mBEEF predicts that CoMn in #221 has a magnetic moment per atom of 2.09 μB per atom.
TPSSh predicts that RuAl2 in Fddd has a calculated min. direct gap of 1.733 eV.
rVV10 predicts that VSnS₃Te in #156 (remark: doubtful: it relaxed to a cell whose proportions differ from the given one's by over 8%) has a heat of formation of -0.49 eV atom⁻¹.
OFR2 gives GaTaO₄ (gallium tantalate) in #216 a V/N of 25.1 Å³ per atom.
PBEsol predicts that BaSrCu₂As₂ in #164 (lattice fixed to that of BaSrPt₂As₂) has a ρλ figure of merit for c-axis transport of 181.4 10⁻¹⁶ Ω m².
r2SCAN predicts that Sr₂Ca₂P₂S in #139 has a lowest ω_opt(Γ) (< 0 if imaginary) of -62.20 cm⁻¹.
r2SCAN predicts that Mg₂TiCu in #139 has a phonon-induced electrical resistivity parallel to the basal plane at 300 K of 38.21 μΩ-cm, a c-axis electron-phonon resistivity at 300 K of 46.73 μΩ-cm, a λe-ph of 0.365 and an electron mean free path at 300 K of 5.902 nm.
HSE06+D3(BJ) predicts that HfZr₂S₂Se₄ in #156 (pressure: 1.5 GPa) has a V/N of 22.2 Å³ per atom.